Computed values

Formula, Symmetry, Case, Theory, Remark, Result, measured
Ir10Au22Be15, P2/m, compare: mixture, RPBE, -, RPBE equilibrium volume 14.49 Å^3/atom; RPBE formation energy -0.304 eV atom⁻¹, -
Ge2TeSe, Pmc21, -, optB86b-vdW, -, calculated lowest direct bandgap 0.51 eV, -
Co5Zn8, I-43m, -, DFT (r2SCAN), -, ΔHf 0.0 eV atom⁻¹, -
K2S3O6 (dipotassium trithionate), Pnma, -, DFT (r2SCAN), -, net magnetization 0.0 Bohr magnetons per atom, -
K2Zn13Te14, P42/nmc, -, r²SCAN+rVV10, -, bulk modulus B0 46 GPa, -
Ni3B (trinickel boride), Pnma, "(121)-oriented surface, spin polarisation off", DFT (r2SCAN), -, surface energy σ 2.6 J/m², -
GdRh3, R-3m, (01-15) surface, DFT (r2SCAN), -, electron work function 3.9 eV, -
NiCu2ZnSb2, I212121, (012)-oriented surface, DFT (r2SCAN), "on (012), next to Cu and Ni", activation barrier Ea for dissociative adsorption of H2(g) calculated with the r2SCAN functional 0.07 eV; H2 dissociation barrier relative to the adsorbed molecule at the r2SCAN level 0.18 eV; H2 dissociation TS energy (r2SCAN) 0.07 eV, -
Os2Be2SiPH, P1, -, DFT (r2SCAN), -, crystallographic density Dx 10.63 g cm⁻³; atomization energy per atom 4.99 eV atom⁻¹; total density of states (TDOS) at EF 0.029 per eV per atom, -
CrNbMo2O10, P21/m, -, r²SCAN+U, -, atomic volume 13 Å^3/atom, -
MnVO2, R-3m, (10-14)-oriented surface, r²SCAN+U, -, surface energy σ 1.1 J/m², -
LuMnN, P4/nmm, -, DFT (r2SCAN), -, net magnetization 0.0 Bohr magnetons per atom, -
Ba4B11O20F, Cmc21, -, DFT (r2SCAN), -, net magnetization 0.0 Bohr magnetons per atom, -
HgZnTe2, I-42d, -, DD-RSH-CAM with spin-orbit coupling, -, calculated difference between the lowest direct and fundamental band gaps (E_dir − Eg) in DD-RSH-CAM 0.00 eV, -
Ga2AlN3, I-4m2, -, DFT (r2SCAN), -, ΔHf -1.0 eV atom⁻¹, -
BiS2 (bismuth disulfide), P21/c, -, r²SCAN+rVV10, -, ΔHf -0.3 eV atom⁻¹, -
KAl7Si2F30, C2/c, -, hybrid DFT (HSE06), -, calculated lowest direct bandgap 9.44 eV, -
Ta2O5 (ditantalum pentoxide), P2/m, -, DFT (r2SCAN), -, ΔHf -3.1 eV atom⁻¹, Ta2O5 (phase not stated): formation enthalpy = -2100 kJ/mol (298 K)
Gd4Cu2O, I4/mmm, -, DFT (r2SCAN), -, crystallographic density Dx 8.26 g cm⁻³; energy relative to competing phases 87 meV per atom; atomization energy per atom 4.72 eV atom⁻¹; total density of states (TDOS) at EF 0.85 per eV per atom, -
BaThW4Si4C2, P4/mmm, -, DFT (r2SCAN), -, crystallographic density Dx 10.22 g cm⁻³; energy relative to competing phases 78 meV per atom; atomization energy per atom 6.45 eV atom⁻¹; total density of states (TDOS) at EF 0.36 per eV per atom, -
CaAlCrO4, P-1, -, DFT (r2SCAN), -, max. atomic moment 2.39 Bohr magnetons; saturation magnetisation μ_0M_s 0.00 T; energy change from FM to the most stable non-FM ordering -26 meV per magnetic atom, -
NaTaPd6, P4/mmm, (310)-oriented surface, DFT (r2SCAN), -, surface energy σ 1.5 J/m², -
Ta35WN18, P1, -, DFT (r2SCAN), -, G 142 GPa; Young's modulus E 367 GPa, -
GdO(OH) (gadolinium oxide hydroxide), P21/m, -, DFT (r2SCAN), -, atomic volume 12 Å^3/atom, -
Ca2GeO4 (dicalcium germanate), Pnma, -, DFT (r2SCAN), -, high-frequency dielectric constant ε∞ (r2SCAN) 3.01, -
RhSn10Ge4SbO32, Cm, -, hybrid DFT (HSE06), -, atomic volume 11 Å^3/atom, -
RbBa2Pt8, Cm, -, DFT (r2SCAN), -, ΔHf -0.5 eV atom⁻¹, -
MgBeGeO4, Pnma, "neutral O vacancy (V_O), O-rich regime", r²SCANh, -, defect formation enthalpy ΔHf 5.4 eV, -
Mo6NiZn3N2, P21, -, DFT (r2SCAN), -, atomic volume 13 Å^3/atom, -
Mn6In2B, Fm-3m, -, DFT (r2SCAN), -, ΔHf -0.1 eV atom⁻¹, -
Sr31Mg16Sb32, Cm, -, DFT (r2SCAN), -, atomic volume 34 Å^3/atom, -
Nb2Sb3S4, P21/m, -, r²SCAN+D4, -, ΔHf -0.8 eV atom⁻¹, -